Simulation summary

DFT-r2SCAN predicts that PdAuAgSn (I-4m2) (remark: without LO-TO splitting) has a highest phonon wavenumber at q = 0 (without LO–TO splitting) of 145 1/cm.

PET-OMat-S (machine-learned potential) gives Na2PbI4 (Cmmm, #65) (+2.4% isotropic strain within the (001) plane) an energy relative to the unstrained structure of 2.558 meV per atom and an avg. in-plane stress (+ = tension) of 0.393 GPa.